[LDA] K2Na2OSe (space group P4mm, tetragonal), (100)-plane biaxial strain: -0.8%: E_strained − E_unstrained = 0.626 meV/atom, average in-plane stress (tensile positive) = -0.616 GPa
[EAM (force field)] Pt3Mg (space group Pm-3m): max. Γ phonon freq. (computed cell) = 386.4 1/cm
[rMS-RPBEl] ScInZr2N4 (space group Cmmm, orthorhombic): cell volume per atom = 12.2 Å^3/atom
[TASK] InGa4P2As3 (space group R3m): theoretical electronic band gap = 1.63 eV
[HSE06] Ca5B3O9F (space group Cm, monoclinic), at 4 gigapascals: theoretical electronic band gap = 6.28 eV
[HSE06] SrCa3Te2S2 (space group Cmmm, orthorhombic), (001)-plane biaxial strain: +0.75%: theoretical electronic band gap = 2.73 eV
[optB88-vdW] MgHg3S2Te2 (space group R3m, rhombohedral), (0001)-plane biaxial strain: +2%: cell volume per atom = 31.6 Å^3/atom
[PBEsol] ε-cobalt monosilicide, uniaxial strain ∥ [110]: +1.2%: lowest optical-branch frequency at the BZ center (negative for an imaginary mode) = 196.2 1/cm